DFT results

Task: estimate the HSE06 result for Mn on Hf's site in HfZrO4 in P-1 (an ordered alloy).
Answer: nearest-neighbor Mn-O distance (charge state -2) 2.08 Å and off-center displacement of Mn (charge state -2) 0.08 Å

Q: What does r²SCAN give for Mn on Ge's site in rutile GeO2 in P42/mnm (remark: this charge state isn't settled)?
A: The nearest-neighbor Mn-O distance (charge state -1) is 1.92 Å and the off-center displacement of Mn (charge state -1) is 0.00 Å.

Task: estimate the r²SCAN result for interstitial Mn in cuprite (Cu2O).
Answer: nearest-neighbor Mn-O distance (charge state +2) 2.10 Å

Task: estimate the HSE06 result for interstitial Mn in tetragonal BaTiO3 in P4mm, tetragonal (remark: the perfect host is probably unstable at 0 K; this charge state isn't settled).
Answer: nearest-neighbor Mn-O distance (charge state +3) 1.85 Å and nearest-neighbor Mn-O distance (charge state +2) 1.89 Å